Simulation summary

chd ligand (1,3-cyclohexadiene) bound to the Ru(10-11) surface, chd: 1,3-cyclohexadiene / rev-vdW-DF2 (remark: some starts fell apart, so it may be short-lived) / ΔZPE of adsorption: -0.07 eV / net atoms-in-molecules (AIM) charge of the adsorbate: -0.47 e / adsorbate-induced work function change, one adsorbate per 0.93 nm²: -1.11 eV / highest unscaled harmonic adsorbate frequency ω_max: 3023 1/cm
HN(CH3)2 adsorbed on NiSi(111) exposing both Ni and Si atoms / rev-vdW-DF2 / ΔZPE of adsorption: 0.09 eV / net atoms-in-molecules (AIM) charge of the adsorbate: -0.03 e / adsorbate-induced work function change, one adsorbate per 1.16 nm²: -1.14 eV / highest unscaled harmonic adsorbate frequency ω_max: 3190 1/cm
H2O/t-MoSi2(112) (Si-terminated) / rev-vdW-DF2 / ΔZPE of adsorption: 0.08 eV / net atoms-in-molecules (AIM) charge of the adsorbate: -0.01 e / adsorbate-induced work function change, one adsorbate per 1.24 nm²: -0.59 eV / highest unscaled harmonic adsorbate frequency ω_max: 3624 1/cm
adsorbed SiH3CH3 on the Si termination of C49-TiSi2(021) (indexed with a < c < b) / rev-vdW-DF2 / ΔZPE of adsorption: 0.02 eV / net atoms-in-molecules (AIM) charge of the adsorbate: -0.04 e / adsorbate-induced work function change, one adsorbate per 1.36 nm²: -0.40 eV / highest unscaled harmonic adsorbate frequency ω_max: 3029 1/cm
O2 adsorbed on Si-terminated ZrSi2(021) (axes c < a < b) / rev-vdW-DF2 (remark: some starts fell apart, so it may be short-lived) / ΔZPE of adsorption: 0.05 eV / net atoms-in-molecules (AIM) charge of the adsorbate: -1.37 e / adsorbate-induced work function change, one adsorbate per 0.92 nm²: 0.36 eV / highest unscaled harmonic adsorbate frequency ω_max: 796 1/cm
AlH2F adsorbed on W(110) / rev-vdW-DF2 (remark: some starts fell apart, so it may be short-lived) / ΔZPE of adsorption: 0.05 eV / net atoms-in-molecules (AIM) charge of the adsorbate: -0.22 e / adsorbate-induced work function change, one adsorbate per 1.14 nm²: 0.44 eV / highest unscaled harmonic adsorbate frequency ω_max: 1576 1/cm
Al(CH3CH(CH3)O)Cl2/γ-TiAl(110) (Al termination) / rev-vdW-DF2 / ΔZPE of adsorption: 0.01 eV / net atoms-in-molecules (AIM) charge of the adsorbate: -1.19 e / adsorbate-induced work function change, one adsorbate per 1.37 nm²: 0.10 eV / highest unscaled harmonic adsorbate frequency ω_max: 3022 1/cm
cyclic CH2CH2CH2CH2CH2CH2CH2CH2 adsorbed on the Rh(111) surface / rev-vdW-DF2 / ΔZPE of adsorption: -0.08 eV / net atoms-in-molecules (AIM) charge of the adsorbate: 0.04 e / adsorbate-induced work function change, one adsorbate per 1.01 nm²: -0.85 eV / highest unscaled harmonic adsorbate frequency ω_max: 2974 1/cm